First-principles data

Task: estimate the r2SCAN result for amorphous Ge32S68 (remark: a learned potential made the glass).
Answer: static relative permittivity ε_r 6.01

Task: estimate the r2SCAN result for glassy Se₀.₄₄As₀.₂₅S₀.₂₄Te₀.₀₇ (remark: a learned potential made the glass).
Answer: static relative permittivity ε_r 10.0

Task: estimate the r2SCAN result for amorphous Hf45Nb24Si23Al8 oxide (remark: a learned potential made the glass).
Answer: static relative permittivity ε_r 14.4

Task: estimate the r2SCAN result for a-Zn28.1Zr12.1Ga3O56.8 (remark: a learned potential made the glass).
Answer: static relative permittivity ε_r 16.8

Q: What does r2SCAN give for a-Al–Ca–Si–O–N (16.8 at.% Al, 15.9 at.% Ca, 10.3 at.% Si, 47.3 at.% O and 9.7 at.% N) (remark: a learned potential made the glass)?
A: The static relative permittivity ε_r is 9.71.

Task: estimate the r2SCAN result for a-GeS (atomic ratio Ge:S = 15:85) (remark: a learned potential made the glass).
Answer: static relative permittivity ε_r 5.17

Task: estimate the r2SCAN result for amorphous Zn45Sn25Ga18Hf12 oxide (remark: a learned potential made the glass).
Answer: static relative permittivity ε_r 13.1

Q: What does r2SCAN give for a-GaGeTe (atomic ratio Ga:Ge:Te = 25:30:45) (remark: a learned potential made the glass)?
A: The static relative permittivity ε_r is 20.1.

Task: estimate the r2SCAN result for a-Si–Ca–O–N (28.9 at.% Si, 14.9 at.% Ca, 23 at.% O and 33.1 at.% N) (remark: a learned potential made the glass).
Answer: static relative permittivity ε_r 9.87

Q: What does r2SCAN give for a-Ta15.3Nb11.3Zr2.3O71.1 (remark: a learned potential made the glass)?
A: The static relative permittivity ε_r is 21.7.

Task: estimate the r2SCAN result for a-La30.8Lu9.2O60 (remark: a learned potential made the glass).
Answer: static relative permittivity ε_r 22.5

Q: What does r2SCAN give for a-Al19.4Zr17.2O63.4 (remark: a learned potential made the glass)?
A: The static relative permittivity ε_r is 17.2.

Q: What does r2SCAN give for a-Sn13.4In11.3Si10.6O64.8 (remark: a learned potential made the glass)?
A: The static relative permittivity ε_r is 11.2.

Task: estimate the r2SCAN result for amorphous Y73Ti27 oxide (remark: a learned potential made the glass).
Answer: static relative permittivity ε_r 22.2

Q: What does r2SCAN give for a-Zr19.5Hf8.3Mg8.3O63.9 (remark: a learned potential made the glass)?
A: The static relative permittivity ε_r is 19.7.

Task: estimate the r2SCAN result for a-Zn23.6Ga8.8Mg7.9In6O53.7 (remark: a learned potential made the glass).
Answer: static relative permittivity ε_r 11.6

Task: estimate the r2SCAN result for amorphous Hf38Ge35Ta27 oxide (remark: a learned potential made the glass).
Answer: static relative permittivity ε_r 13.2

Task: estimate the r2SCAN result for amorphous Sn80Si20 oxide (remark: a learned potential made the glass).
Answer: static relative permittivity ε_r 12.3

Task: estimate the r2SCAN result for a-Si24.3B8.4Al2.5O64.9 (remark: a learned potential made the glass).
Answer: static relative permittivity ε_r 4.03

Task: estimate the r2SCAN result for amorphous Si49Al26Ba25 oxide (remark: a learned potential made the glass).
Answer: static relative permittivity ε_r 8.01

Q: What does r2SCAN give for amorphous La61Al39 oxynitride with 15% N (remark: a learned potential made the glass)?
A: The static relative permittivity ε_r is 21.9.

Task: estimate the r2SCAN result for a-Sn26.3Zr7O66.7 (remark: a learned potential made the glass).
Answer: static relative permittivity ε_r 15.4

Q: What does r2SCAN give for a-Al13.3B10.3Si9.9Y4.6O62 (remark: a learned potential made the glass)?
A: The static relative permittivity ε_r is 6.92.

Q: What does r2SCAN give for a-Nb18.6La14O67.4 (remark: a learned potential made the glass)?
A: The static relative permittivity ε_r is 22.0.